DFT results

compound; case; method; remark; result
free-standing HfO₂ slab (parent phase: polar orthorhombic Pca21, orientation: (111), cation layers: 3); bulk P along [001], H₂O surface density of 4 per 45 Å² on each of the two faces; LDA on r²SCAN+rVV10 geometries; "the same calculation in r2SCAN+rVV10 missed its lab check; includes the effect of the field from its faces' net charge"; [E(slab + n H₂O) − E(bare slab) − n E(H₂O)]/n -1.581 eV
free-standing ZrO₂ slab (parent phase: polar orthorhombic Pca21, orientation: (011), cation layers: 4); c as the polar axis, uptake of 3 H₂O per surface plus transfer of 1 H⁺ from the positive to the negative surface, cell area 38 Å²; HSE06 on r²SCAN+rVV10 geometries; "not checked against measurements; rough, as the bare film leaves this phase"; cumulative H₂O adsorption energy per cell on the initially bare film (negative if energetically favoured) -5.432 eV
free-standing Hf₀.₅Zr₀.₅O₂ slab (parent phase: polar orthorhombic Pca21, orientation: (011), cation layers: 8); [001] polar axis, Hf and Zr on alternating atomic planes, H₂O adsorbed on both surfaces at 3 per 37 Å² each; PBEsol on r²SCAN+rVV10 geometries; "the same calculation in r2SCAN+rVV10 missed its lab check; includes the effect of the field from its faces' net charge; rough, as the bare film leaves this phase"; [E(slab + n H₂O) − E(bare slab) − n E(H₂O)]/n -1.052 eV